r²SCAN predicts that a neutral Ba vacancy in Ba4LaSn3O12 (No. 229) (40-atom host supercell, chemical potentials taken from the elemental phases) (remark: doubtful: it includes the strain energy of another functional's geometry) has a formation energy of 9.57 eV.
OFR2 predicts that a neutral Hf vacancy (site 3 of 3) in Hf5Te8 (No. 12) (26-atom cell, Hf-rich growth conditions) (remark: doubtful: it includes the strain energy of another functional's geometry) has a formation energy of 1.61 eV.